First-principles data

An O atom (bonded to 1 In, 1 Ga and 1 Zn at 1.86 to 2.09 Å) in amorphous InGaZnO4 (cooled at 270 K/ps) (defect-free, quenched sample 2) was studied in DFT (r2SCAN) (remark: such values missed their lab check; a learned potential made the glass), where its ¹⁷O C_Q equals 5.11 MHz and its quadrupole asymmetry parameter η equals 0.34.